DFT results

Al_Si in beta-Si3N4 (in its lowest form at each charge) was studied in r2SCAN meta-GGA (remark: not checked against measurements), where its transition level ε(0/1−) measured from the VBM equals 0.18 eV, its ∂(ε(0/-1) − E_VBM)/∂P equals 0 meV/GPa and its d(EC − ET)/dp, 0/-1 level equals 15 meV/GPa.

Within r2SCAN meta-GGA, O interstitial defect in amorphous Ga2O3 (at a site where it rests at charge 0 as a peroxide ion, with O bonded to Ga at 1.97 Å, Ga at 2.01 Å, and O bonded to Ga at 1.88 Å, Ga at 2.12 Å) (remark: a learned potential made the glass; not checked against measurements, and a related check on crystals missed; one site in one model) is found to have a transition level ε(0/2−) measured from the VBM of 0.92 eV.

Ag adatom defect on a suspended 1T-SnS2 monolayer was studied in HSE06 hybrid DFT (remark: such values missed their lab check), where its transition level ε(0/1−) measured from the VBM equals 2.56 eV, its transition level ε(0/1−) measured down from the CBM equals -0.04 eV and its (0/-1) transition level referenced to vacuum equals -4.88 eV.

Within HSE06 hybrid DFT, Sn_Sr in cubic SrTiO3 (remark: the host's gap is unsure) is found to have a transition level ε(2+/0) measured from the VBM of 2.03 eV and a transition level ε(2+/0) measured down from the CBM of 1.30 eV.

Within G₀W₀@r²SCAN + r²SCAN relaxation energies, Pt_Zn in ZnInGaO4 in R3m, no. 160 (remark: spin-orbit coupling matters here, and is left out; less sure for a partly filled d or f shell; the host's gap may be too narrow; a doubtful quasiparticle; not converged with the cell's size; not checked against measurements) is found to have a transition level ε(1+/0) measured from the VBM of 2.42 eV.

Tc on Hf's site in monoclinic HfO2 in P21/c (net spin 1 μB at charge -2 and 0 μB at charge -3) was studied in DD-r²SCAN (remark: one charge is never the lowest (negative U)), where its transition level ε(2−/3−) measured from the VBM equals 6.00 eV and its transition level ε(2−/3−) measured down from the CBM equals 0.58 eV.

H_i in diamond (C) (net spin 1 μB at charge 0 and 0 μB at charge -1) was studied in HSE06 hybrid DFT, where its transition level ε(0/1−) measured from the VBM equals 3.93 eV and its transition level ε(0/1−) measured down from the CBM equals 1.37 eV.

Within HSE06 hybrid DFT, Se on O's site in ZrO2 in P42/nmc (remark: the carriers may be the host's own; the host's gap may be too narrow) is found to have a transition level ε(0/2−) measured from the VBM of 5.23 eV and a transition level ε(0/2−) measured down from the CBM of 0.50 eV.

Within HSE06 hybrid DFT, the Ta_Mo-V_Te defect pair in a free-standing 2H-MoTe2 monolayer (remark: the defect holds the carrier little better than the perfect sheet does; such values missed their lab check) is found to have a transition level ε(1−/2−) measured from the VBM of 1.79 eV, a transition level ε(1−/2−) measured down from the CBM of -0.22 eV and a (-1/-2) transition level referenced to vacuum of -3.42 eV.

Within HSE06 + a hydrogenic model with r²SCAN's band mass, Na_i in InAl7N8 in Cm, no. 8 (an ordered alloy) (remark: a lower state may be missing; the host's gap may be too narrow; this method missed its lab check) is found to have a transition level ε(1+/0) measured from the VBM of 4.50 eV and a transition level ε(1+/0) measured down from the CBM of 0.05 eV.

Within HSE06 hybrid DFT, W_Ta in B-Ta2O5 (remark: spin-orbit coupling matters here, and is left out; less sure for a partly filled d or f shell; a charge may not be stable; the host's gap is unsure) is found to have a transition level ε(0/1−) measured from the VBM of 4.16 eV, a transition level ε(0/1−) measured down from the CBM of 0.60 eV, a transition level ε(1−/2−) measured from the VBM of 4.38 eV, a transition level ε(1−/2−) measured down from the CBM of 0.38 eV, a transition level ε(2−/3−) measured from the VBM of 4.68 eV and a transition level ε(2−/3−) measured down from the CBM of 0.08 eV.

N_i in c-BP was studied in HSE06 hybrid DFT (remark: a lower state may be missing; this method missed its lab check), where its transition level ε(1+/1−) measured from the VBM equals 1.13 eV and its transition level ε(1+/1−) measured down from the CBM equals 0.83 eV.

Within dielectric-dependent range-separated hybrid r²SCAN, O_ad on free-standing monolayer PdSe2 (pentagonal) (remark: a charge is only barely stable; such values missed their lab check) is found to have a transition level ε(0/1−) measured from the VBM of 2.72 eV, a transition level ε(0/1−) measured down from the CBM of 0.08 eV and a (0/-1) transition level referenced to vacuum of -3.58 eV.

Within HISS, a vacancy of O in hexagonal La2O3 in P-3m1 (on the O site with 6 La neighbours at a mean 2.73 Å, net spin 1 μB at charge +1 and 0 μB at charge 0) (remark: this method missed its lab check) is found to have a transition level ε(1+/0) measured from the VBM of 4.69 eV and a transition level ε(1+/0) measured down from the CBM of 1.20 eV.

C substituting for S in free-standing monolayer 1T-ZrS2 was studied in HSE06 hybrid DFT (remark: the same atoms are lower as another defect; such values missed their lab check), where its transition level ε(2+/0) measured from the VBM equals 0.92 eV, its transition level ε(2+/0) measured down from the CBM equals 1.14 eV, its (+2/0) transition level referenced to vacuum equals -6.19 eV, its transition level ε(0/2−) measured from the VBM equals 1.33 eV, its transition level ε(0/2−) measured down from the CBM equals 0.73 eV and its (0/-2) transition level referenced to vacuum equals -5.78 eV.

a single Se-for-W substitution in a freestanding 2H-WSe2 monolayer strained in plane to εxx = εyy = +4% was studied in HSE06 hybrid DFT (remark: such values missed their lab check), where its transition level ε(1+/0) measured from the VBM equals 0.10 eV, its transition level ε(1+/0) measured down from the CBM equals 1.38 eV, its (+1/0) transition level referenced to vacuum equals -5.49 eV, its transition level ε(0/1−) measured from the VBM equals 1.31 eV, its transition level ε(0/1−) measured down from the CBM equals 0.18 eV and its (0/-1) transition level referenced to vacuum equals -4.28 eV.

Within r²SCAN with HSE06 band edges + a polaron self-interaction correction, Mg_Ti in tetragonal PbTiO3 in P4mm, no. 99 (remark: the host's gap is unsure) is found to have a transition level ε(1−/2−) measured from the VBM of 0.29 eV and a transition level ε(1−/2−) measured down from the CBM of 2.77 eV.

interstitial oxygen in amorphous gallium zinc oxide (Ga:Zn = 5:1) (at a site where it rests at charge 0 as a peroxide ion, with O bonded to Ga at 1.89 Å, and O bonded to Ga at 1.93 Å, Ga at 1.96 Å) was studied in r2SCAN meta-GGA (remark: a learned potential made the glass; not checked against measurements, and a related check on crystals missed; one site in one model), where its transition level ε(0/2−) measured from the VBM equals 1.07 eV.

N_i in zinc-blende BN (in its lowest form at each charge) was studied in r2SCAN meta-GGA (remark: not checked against measurements), where its transition level ε(0/1−) measured from the VBM equals 2.81 eV, its ∂(ε(0/-1) − E_VBM)/∂P equals 6 meV/GPa and its d(EC − ET)/dp, 0/-1 level equals -3 meV/GPa.

Within HSE06 hybrid DFT, Ti_Mo defect in a free-standing 2H-MoS2 monolayer (remark: such values missed their lab check) is found to have a transition level ε(1+/0) measured from the VBM of -0.02 eV, a transition level ε(1+/0) measured down from the CBM of 2.24 eV, a (+1/0) transition level referenced to vacuum of -6.39 eV, a transition level ε(0/1−) measured from the VBM of 0.91 eV, a transition level ε(0/1−) measured down from the CBM of 1.31 eV and a (0/-1) transition level referenced to vacuum of -5.46 eV.

Within HSE06 hybrid DFT, Cu_i in α-quartz SiO2 (net spin 1 μB at charge 0 and 0 μB at charge -1, in a metastable form at charge -1) (remark: one charge is never the lowest (negative U)) is found to have a transition level ε(0/1−) measured from the VBM of 5.80 eV and a transition level ε(0/1−) measured down from the CBM of 2.02 eV.

Within r²SCAN with HSE06 band edges, Mo on Cu's site in Cu2O in Pn-3m (remark: spin-orbit coupling matters here, and is left out; less sure for a partly filled d or f shell; a charge may not be stable) is found to have a transition level ε(2+/1+) measured from the VBM of 0.24 eV and a transition level ε(2+/1+) measured down from the CBM of 1.79 eV.

an isolated La atom dissolved in a-SiOC (9% C, no H) (mean over cells' lowest sites) was studied in HSE06 on r²SCAN geometries (remark: not checked against measurements; the glass is a bond-switching model; a charge between them is left out, as it didn't stay on the guest), where its transition level ε(3+/1+) measured from the VBM equals 2.36 eV.

Within HSE06 hybrid DFT, a-In-Ga-Zn-O (In:Ga:Zn = 3:1:2) containing an O_i defect (at a site where it rests at charge 0 as a peroxide ion, with O bonded to In at 2.15 Å, In at 2.17 Å, and O bonded to Zn at 2.00 Å, In at 2.26 Å) (remark: a learned potential made the glass; not checked against measurements, and a related check on crystals missed; one site in one model) is found to have a transition level ε(0/2−) measured from the VBM of 1.35 eV.